DFT results

We ran HSE06 on LiScZr2O6 in R3, no. 146 and found that its average volume per atom is 11.9 Å³ per atom.

We ran PBEsol on LaYAl2 in Amm2, no. 38 and found that its E_f is -0.35 eV atom⁻¹.

We ran r2SCAN on an isolated sheet of YI3 (same cell size and shape as NpI3) and found that its hole effective mass mh* harmonically averaged over directions is 0.681 m_e.

When Ag2BiSbS2Cl4 in Amm2, no. 38 is calculated with r2SCAN+D3(BJ), the E_f is -0.73 eV atom⁻¹.

When Y2Cu2O5 in P42/m is calculated with PBEsol, the crystal density is 6.123 g/cm³, the nearest-neighbor distance averaged over all atoms is 2.026 Å, the a-axis lattice constant is 6.233 Å, the cell length c is 5.374 Å and the average distance from the Cu site to its 4 nearest neighbors is 1.936 Å.

When Ga7AlTe3Se5 in P3m1, no. 156 (at 2 gigapascals) is calculated with HSE06+D3, the calculated band-gap energy is 1.12 eV.

We ran HSE06 on Li2PtH6 in Fm-3m, no. 225 ([110] axis strained uniaxially by -1%) and found that its crystal density is 4.861 g/cm³, its nearest-neighbor distance averaged over all atoms is 1.785 Å, its smallest first-neighbour distance of hydrogen is 1.629 Å, its maximum first-shell H–neighbour separation r_max is 1.629 Å and its mean ε_trans is 0.173 %.

When BaLa2FeS5 in I4/mcm, no. 140 (spin-polarized, FM) is calculated with PBEsol, the average volume per atom is 22.8 Å³ per atom.

When NaCuBi2O2S2 in P-4m2 is calculated with HSE06+D3(BJ), the calculated lowest direct band-gap energy E_dir is 1.880 eV.

We ran PET-OMAD-S (machine-learned potential) on YSc3In2N6 in Amm2, no. 38 and found that its E_f is -1.24 eV atom⁻¹.

We ran PBEsol+DMFT on SrNi2P2 in I4/mmm, no. 139 and found that its max. long-lived d moment (PM state) is 0.063 μB, its largest instantaneous d-shell magnetic moment is 1.002 μB and its quasiparticle mass renormalisation is 1.189.

When HfZrGe2O8 in Cm is calculated with PBEsol, the average volume per atom is 12.8 Å³ per atom.